- Li-Hg-Bi compound Li₂HgBi [#216]: r2SCAN+rVV10, from the Fermi surface ⟨ω_p⟩ 4.66 eV
- calcium tantalum oxide (Ca₅Ta₄O₁₅) [#165]: HSE06 net spin moment 0.00 μ_B/atom
- Chevrel-phase Mo₆S₈Y (101̄1): r2SCAN work function Φ 4.80 eV
- Sc-Mn-Pd compound ScMn₂Pd₉ [#123]: r2SCAN net spin moment 0.00 μ_B/atom
- lanthanum titanium tantalum oxide (LaTiTaO₆) [#33]: r2SCAN average volume per atom 12.6 A^3/atom
- Ca2GdRuO6 [P21/c]: r2SCAN largest atomic magnetic moment 6.81 μ_B, saturation magnetization 0.00 T, energy of the lowest non-ferromagnetic order relative to the ferromagnetic state -28 meV per magnetic atom
- yttrium gallium nitride (YGa₃N₄) [#8]: evGW0 calculated E_g 2.70 eV
- magnesium zinc telluride (Mg₃ZnTe₄) [#215], temperature: 300: Boltzmann equation in PBEsol isotropic average of κ_ph at T = 300 K from the Peierls-Boltzmann equation at the PBEsol level 8.32 W m⁻¹ K⁻¹, smallest eigenvalue of κ_lat (PBEsol, phonon BTE, T = 300 K) 8.32 W m⁻¹ K⁻¹, ratio of highest to lowest directional lattice thermal conductivity at 300 K from the Boltzmann transport equation with PBEsol 1.00, average phonon linewidth-to-frequency ratio at 300 K from the Boltzmann transport equation with PBEsol 1.25 %, coherence fraction κ_C/κ_L at 300 K (PBEsol, BTE) 1.28 %